DFT results

DFT-PBEsol run on amorphous SiO2 surface carrying 4.1 × 10¹⁴ OH/cm², band of the O-H stretch of hydrogen-bonded OH bonded to Si (the highest in wavenumber of 3 such; one mode per cell) at the reacting site after the step O-H* + SiMe3(NMe2) → O-SiMe2(NMe2)* + CH4, computational cell 1.5 nm² in area (remark: not checked against measurements; one small patch, and a learned potential made the glass; the product may have lower forms; rough, from few k-points) finished: in-plane infrared intensity Ix + Iy per cell = 1500 km/mol
PBEsol (partly with r2SCAN force constants) + T-matrix and Boltzmann transport run on alpha-Al2O3 in R-3c, As_i center, charge state +3, free-carrier scattering neglected, defect concentration 1 × 10²⁰ cm⁻³, directionally averaged (remark: the same calculation in r2SCAN missed its lab check on dopants that give free carriers; the defect's scattering is probably a little low) finished: lattice thermal conductivity κL at room temperature with the defect modeled as a massless force-constant perturbation = 26.4 W m⁻¹ K⁻¹
LAK on r2SCAN geometries run on Si3Ge (P-4m2) containing 1.5×10²¹ B atoms/cm³ in place of 4.17% of the Si atoms, ordered alloy, periodic array of neutral dopants, site beside 4 Si, at the undoped r2SCAN lattice, site symmetry -42m, no spin-orbit coupling (remark: the same calculation in HSE06 missed its lab check; another form is close in energy, and other methods may prefer it) finished: optical mass m_opt of the pristine host in the rigid-band approximation (RBA) at equivalent hole doping = 0.389 m0, unscreened plasma frequency ħω_p (rigid-band model of the undoped host, same hole density) = 2.31 eV
HSE06 + one-dimensional multiphonon theory run on monoclinic InGaZnO4 in P2/m, Ag_Ga center, ordered cation arrangement, net magnetization 0 μB (q = 0), 1 μB (q = -1) (remark: such values missed their lab check badly, and real capture can be far faster) finished: direct multiphonon electron capture cross-section at room temperature, charge state 0 = 5.6e-16 cm², direct multiphonon electron capture cross-section at 150 K, charge state 0 = 5.8e-16 cm², direct multiphonon electron capture cross-section at 450 K, charge state 0 = 6e-16 cm², Cn (300 K, direct multiphonon capture, defect charge q = 0 before capture) = 1.3e-08 cm³/s, local Arrhenius activation energy of the electron-capture cross-section σn at about 300 K, trap charge 0 before capture = 0.00 eV
ωB97M-V//ωB97X-D3(BJ) run on TeBr3 + Br⁺ dissociation channel of isolated TeBr4⁺ (remark: not checked against measurements) finished: ΔE_diss(0 K) = 4.21 eV
HSE06 on r2SCAN geometries run on heavily Sb-doped 4H-SiC (P6_3mc) with 6.25% substitution on the C sublattice (3.0×10²¹ cm⁻³), neutral dopant in a periodic supercell, hexagonal site with 4 Si neighbors, undoped r2SCAN lattice parameters, 3m site symmetry, without SOC (remark: not checked against measurements; another form is close in energy, and other methods may prefer it; the valence band edge is ill-defined) finished: computed mean energy of the third-lowest majority-spin impurity band in the gap (above the valence band edge) = 1.76 eV, computed bottom of the third-lowest majority-spin impurity band in the gap (above the valence band edge) = 1.58 eV, computed top of the third-lowest majority-spin impurity band in the gap (above the valence band edge) = 2.20 eV, filling of the third-lowest majority-spin impurity band in the gap = 89 %, share on Sb of the third-lowest majority-spin impurity band in the gap = 22 %, share on Sb's neighbors of the third-lowest majority-spin impurity band in the gap = 28 %
transition-state theory with Eckart tunneling on PW6B95-D3(BJ)//ωB97X-D3(BJ) run on the gas-phase ligand exchange Ru(C2H5)Cp(CO)2 + AlI3 → RuCpI(CO)2 + Al(C2H5)I2 (remark: not checked against measurements) finished: base-10 logarithm of the limiting high-pressure rate constant k∞ in cm³ molecule⁻¹ s⁻¹ at 100 °C = -17.6, base-10 logarithm of the limiting high-pressure rate constant k∞ in cm³ molecule⁻¹ s⁻¹ at 200 °C = -17.4, base-10 logarithm of the limiting high-pressure rate constant k∞ in cm³ molecule⁻¹ s⁻¹ at 300 °C = -17.2, base-10 logarithm of the limiting high-pressure rate constant k∞ in cm³ molecule⁻¹ s⁻¹ at 400 °C = -17.1
DFT-r2SCAN run on rutile SnO2 in P4_2/mnm, Zn_Sn center, in the q = -2 charge state finished: Zn off-centering distance d_off = 0.00 angstrom
DFT-HSE06 run on wurtzite AlN in P63mc, Ni on Al's site, net spin 2 μB at charge +1 and 3 μB at charge 0 (remark: such values missed their lab check) finished: luminescence band width at 0 K for capture of an electron by the defect with charge +1 = 0.49 eV
B3LYP-D4/C-PCM with no outer waters run on aqueous [Ru(HSO4)(H2O)5]²⁺ ion, octahedral, doublet, ligand bound by 1 sulfuryl O, protonated at sulfuryl O; ligand, in any protonation state: sulfate finished: maximum harmonic vibrational wavenumber = 3772 cm^-1
harmonic free energies on RPBE//rev-vdW-DF2 run on an adlayer of atomic Cl on Sc/Si-terminated ScSi(010) (axes c < a < b), 1.16 nm² cell (remark: not checked against measurements; rough, and ignores reactions; a lower bound, as no denser layer was counted) finished: equilibrium coverage at 200 °C and 10 Pa Cl2 = 10.3 per nm², equilibrium coverage at 300 °C and 10 Pa Cl2 = 7.7 per nm²
HSE06 on r2SCAN geometries run on amorphous oxide with a metal composition of In:Ga:Zn = 1:1:2, O atom (bonded to 2 In and 2 Zn at 2.02 to 2.29 Å), pristine, quenched model 3 (remark: such values missed their lab check; a learned potential made the glass) finished: ¹⁷O quadrupolar coupling constant C_Q = 3.02 MHz
ωB97M(2)//PBE0-D3(BJ) run on gas-phase reaction BH2(NiPr2) → BH3 + iPrN=CMe2 (remark: not checked against measurements) finished: reaction enthalpy ΔHr at T = 298 K = 230.9 kJ/mol
LDA on r2SCAN+rVV10 geometries run on a shorted capacitor of wurtzite AlN (0001) between Ti-ended TiN(111) electrodes, 6 cation planes thick, rock-salt TiN strained to fit the film, abrupt single-domain model (remark: the same calculation in r2SCAN+rVV10 missed its lab check; the film is so thin that its interfaces distort its middle; sensitive to spin; includes any change in the interface's bonding) finished: Φn(P away from electrode) − Φn(P toward electrode) = -0.21 eV
DFT-r2SCAN run on CuAu in P4/mmm, superlattice intrinsic stacking fault on (111), with a shift of 1/6[11-2], after sliding sideways from the ideal structure (remark: this method missed its lab check) finished: fault energy per unit area = -11.7 mJ/m²
ωB97M-V//ωB97X-D3(BJ) run on gaseous AlH2(nBu), name: butyldihydridoaluminium finished: C 2p weight in the hole orbital created by vertical ionization = 57 %, H 1s weight in the hole orbital created by vertical ionization = 25 %, Al 3p weight in the hole orbital created by vertical ionization = 13 %, rms radius of the orbital vacated by ionization without geometry relaxation = 1.8 angstrom
ωB97X-D3(BJ) run on gaseous SiCl3(NiPr2)⁻, doublet, anion of: trichloro(diisopropylamino)silane finished: minimum Si–Cl distance between central atom and ligand = 2.130 angstrom, center-to-ligand d_max(Si–Cl) = 2.305 angstrom, interatomic distance d(Si-N) = 1.741 angstrom, smallest Cl–Si–Cl bond angle = 95 deg, maximum bond angle θ(Cl-Si-Cl) = 152 deg, smallest Cl–Si–N valence angle = 100 deg
LAK on r2SCAN geometries run on amorphous Ga-Zn oxide (Ga:Zn = 2:1), O atom (bonded to 2 Ga and 1 Zn; 2.96 Å from the defect) at an O vacancy (charge +2; the missing O was bonded to 2 Ga and 1 Zn; nearest metals Zn at 2.6 Å, Ga at 2.9 Å, Ga at 3.0 Å, Ga at 3.1 Å and Ga at 3.2 Å) (remark: such values missed their lab check; a learned potential made the glass) finished: ¹⁷O quadrupolar coupling constant C_Q = 5.18 MHz
rev-vdW-DF2 run on the reaction Ni(tmeda)Cl2(g) + Si2H6(g) → NiSi(s) + tmeda(g) + SiCl2(g) + 3 H2(g), tmeda: tetramethylethylenediamine (remark: this method missed its lab check, putting depositions too far uphill) finished: reaction energy (electronic) = -0.87 eV, Gibbs reaction energy at 200 °C, all gases at 1 bar each = -3.02 eV, Gibbs reaction energy at 300 °C, all gases at 1 bar each = -3.41 eV, Gibbs reaction energy at 400 °C, all gases at 1 bar each = -3.80 eV
transition-state theory on HSE06-D3(BJ)//r2SCAN+rVV10 run on non-crystalline HfO2 with 6.7 surface OH groups per square nanometer, iodoethane adsorbed, cell footprint 1.19 nm², gas pressure set to 10 Pa (remark: not checked against measurements; one patch of a glass that a learned potential made) finished: log10 of the equilibrium fractional coverage by the intact molecule at 250 °C, ignoring reactions = -3.2
HSE06+rVV10 on r2SCAN+rVV10 geometries run on lone zinc (Zn) atom on free-standing monolayer hexagonal BN with a single B vacancy whose 3 surrounding atoms are O-substituted (remark: not checked against measurements) finished: out-of-plane migration barrier through the layer from the landing site = 5.28 eV
HSE06 on r2SCAN geometries run on a-Ga-Zn-O (cation ratio Ga:Zn = 5:1), Ga atom (with a share of the trapped electrons; neighbours O at 1.89, 1.98 and 2.05 Å; nearest metal Ga at 2.48 Å; 1.66 Å from the defect) at an O vacancy holding one H (charge -1; as H on metal; the missing O was bonded to 3 Ga; nearest metals Ga at 1.5 Å, Ga at 1.7 Å, Ga at 2.1 Å, Ga at 3.2 Å and Ga at 3.4 Å) (remark: such values missed their lab check; a learned potential made the glass; metals trap two of the electrons, and in HSE06 such forms are almost never as stable as charge +1) finished: ⁷¹Ga C_Q = -38.7 MHz, asymmetry parameter of the nuclear quadrupole interaction = 0.37
DFT-HSE06 run on 4H-SiC, Cu_Si center, at the h site of Si, total magnetic moment 1 μ_B for q = -2 and 0 μ_B for q = -3 finished: E(2-/3-) - E_VBM = 2.76 eV, E_CBM - E(2-/3-) = 0.38 eV
RPBE//rev-vdW-DF2 run on CH2CO* → CHCO* + H* on W(110) finished: barrier height from the adsorbed reactant to the transition state = 0.49 eV, saddle-point energy with respect to the gaseous reactant = -1.53 eV
HSE06 on r2SCAN geometries run on amorphous In-Ga-Zn oxide (In:Ga:Zn = 4:2:3), O atom (neighbours In at 2.10 Å (which has 5 O), In at 2.11 Å (5 O), In at 2.17 Å (6 O); H at 2.09 Å; 2.09 Å from the defect) at interstitial H (charge 0; as H on metal; nearest metals Zn at 1.8 Å, Ga at 2.6 Å, Zn at 2.8 Å, In at 2.8 Å and In at 3.1 Å) (remark: a learned potential made the glass; the structure isn't a minimum in HSE06; this form is never the stable one in HSE06) finished: site-projected s spin magnetisation (PAW sphere) = 0.006 electrons, p spin population ρp inside the atom's PAW sphere = 0.077 electrons
HSE06+rVV10 on r2SCAN+rVV10 geometries run on one Sb atom on free-standing graphene with a divacancy whose 4 rim atoms are replaced by N and O in turn (remark: the same calculation in r2SCAN+rVV10 missed its lab check) finished: E_ads at the most favorable site, referenced to the isolated atom, positive for binding = 0.98 eV, relative energy of the permeation transition state (reference: isolated atom) = 1.49 eV, energy change from an adatom on the pristine sheet to the most stable site = -0.79 eV, ETS for penetration vs. adatom on the pristine sheet = 1.68 eV
DD-PBE0 on HSE06 geometries run on m-ZrO2, V_O–V_O center, charge +1, spin 1/2, on the O site with 4 Zr at a mean 2.21 Å and the O site with 3 Zr at a mean 2.09 Å, about C1 symmetry, nucleus: Zr with 6 O at 2.03 to 2.26 Å, with the most spin finished: atomic spin population (Voronoi partitioning) = 0.259 electrons
HSE06 on r2SCAN geometries run on ZnO (space group P63mc) doped with 2.6×10²¹ cm⁻³ Y (6.25% of the Zn sublattice), neutral dopants on a regular lattice, r2SCAN cell of the dopant-free crystal, SOC off (remark: not checked against measurements) finished: height of the Fermi level above the conduction band bottom = 1.802 eV
DFT-r2SCAN run on amorphous oxide with a metal composition of In:Ga:Zn = 3:1:2, In atom (bonded to 5 O; 3.96 Å from the defect) at an O vacancy holding one H (charge +1; as H on metal; the missing O was bonded to 2 In, 1 Ga and 1 Zn; nearest metals In at 2.0 Å, In at 2.2 Å, Ga at 2.3 Å, Zn at 2.9 Å and Ga at 3.3 Å) (remark: not checked against measurements; a learned potential made the glass; without the cell's charged background, about 0.2 eV higher per unit of positive charge; with the core hole its sign may differ) finished: In 1s binding energy shift in the initial-state approximation, relative to the In mean in the pristine film = -0.13 eV, initial-state ΔBE(In 1s) vs. the same atom without the defect = -0.08 eV
r2SCAN+rVV10 run on unsupported 6-cation-layer Hf0.5Zr0.5O2 (010) slab cleaved from the monoclinic P21/c phase, alternating Hf/Zr layers, coverage of 1 HCl per 27 Å² surface cell on each side (remark: not checked against measurements; sensitive to the arrangement of H) finished: average bond length of OH bonded to 2 cations on the surface with the lower vacuum level = 2.13 angstrom, ⟨q_Bader⟩ for OH coordinated by 2 cations on the lower-E_vac surface = -0.67 e
transition-state theory on ωB97M-V//r2SCAN+rVV10 run on amorphous Si3N4 with 4.3 NH2 and 4.3 NH per 100 Å² of surface, dimethylbis(methylcyclopentadienyl)hafnium adsorbed on a full inhibitor layer of acetic acid (bound by AcOH + NH2* → C2H3O2* + NH3; 4.3 per nm²), less one molecule per cell,, 1.16 nm² of surface per supercell (remark: not checked against measurements; crowded by its periodic images; one patch of a glass that a learned potential made; the slab has a lower form; with estimated vibrations) finished: Arrhenius Ea for molecular desorption at 250 °C = 1.02 eV, log10 of the rate coefficient for molecular desorption in s⁻¹ at 150 °C = 6.2, log10 of the rate coefficient for molecular desorption in s⁻¹ at 250 °C = 8.6, log10 of the rate coefficient for molecular desorption in s⁻¹ at 350 °C = 10.1
ωB97M-V/C-PCM//B3LYP-D4 run on the aqueous oxidation of the Si-H bond of SiH2(SiH3)-H (a cluster model of silicon) by HO2⁻, 3 further explicit waters, etchant at 1 mol/L, multistep oxidation (remark: this method missed its lab check) finished: Gibbs energy change ΔG for forming the prereaction complex from the separated reactants at 25 °C = 22.5 kJ/mol, ΔG of TS1 for Si-O bond formation at 25 °C with respect to the separate reactants = 24.4 kJ/mol, ΔG of the adduct intermediate with respect to the separate reactants at 25 °C = 12.9 kJ/mol, Gibbs free energy of TS2 (H–O formation, Si–H and O–O cleavage, H transfer) relative to the separated reactants at 25 °C = 77.7 kJ/mol, product-complex free energy at 25 °C, referenced to the free reactants = -417.8 kJ/mol